First-principles data

CrF$_{6}$GaIn in No. 5
functional: LDA+U
magnetization M: 0.44 μB per atom

Rb2MnBr4 in Fmmm, +2% uniaxial strain along [001]
functional: B1WC
magnetization M: 0.00 μB per atom

manganese molybdate (MnMoO$_{4}$) in No. 125
functional: DFT (PBEsol)
remark: not the ground state
magnetization M: 0.83 μB per atom

Mn4P3 in C2/m
functional: HSE06 hybrid DFT
magnetization M: 1.46 μB per atom

In$_{12}$Mn in No. 204, P = 2 GPa
functional: r2SCAN meta-GGA
magnetization M: 0.28 μB per atom

FeGe2 in I4/mcm
functional: DFT (PBEsol)
magnetization M: 0.35 μB per atom

Cu2Cr3TaS8 in R-3m, spins parallel
functional: r2SCAN meta-GGA
magnetization M: 0.64 μB per atom

YFe2NiGa4 in R-3m
functional: r2SCAN meta-GGA
remark: doubtful: two programs disagree under PBEsol
magnetization M: 0.62 μB per atom

C$_{10}$H$_{8}$Cl$_{2}$CuI$_{2}$N$_{2}$ in No. 2
functional: DFT-LDA
magnetization M: 0.04 μB per atom

Hf2TaMn3 in R-3m
functional: HSE03
magnetization M: 1.32 μB per atom

FeNTi in No. 129, AFM ↑↑↓↓
functional: r2SCAN meta-GGA
magnetization M: 0.00 μB per atom

Br$_{3}$ClV in No. 31
functional: r2SCAN+D3(BJ)
magnetization M: 0.20 μB per atom